Calculated properties

Compound; Symmetry; System; lab value; Theory; Remark; Result
Hf2AlB6; P6/mmm; (10-10) surface, 9.2 Å film; -; GGA-PBEsol; -; density of states within about 0.2 eV of the Fermi energy 0.367 states/eV per atom
orthorhombic GaAlNAs; P222_1; -; -; r²SCAN; -; "a-axis length 5.029 Å; b 5.040 Å; cell parameter along the c axis 5.063 Å"
cubic WO3; Pm-3m; -; WO3 (P21/c): bulk modulus = 27 GPa; GGA-PBEsol; -; B_0 246 GPa
monoclinic FeCo4Ni8; C2/m; (100)-oriented surface, 11.6 Å film; -; HSE; -; theoretical electronic band gap 0.00 eV
trigonal Ca3Mg6Sb2PAs3; P31m; -; -; GGA-PBEsol; -; ΔE_f -0.86 eV/atom
AlB2N3; Pm; neutral N vacancy (site 2 of 6), 48-atom cell, from the pure elements; -; r²SCAN; -; formation enthalpy 5.51 eV
Fe2Ir5Ni2; C2/m; -; -; HISS; not the ground state; theoretical electronic band gap 0.00 eV
rhombohedral Ag2Cu2Al3; R3m; -; -; r²SCAN; -; "a-axis length 2.834 Å; cell parameter along the c axis 45.07 Å"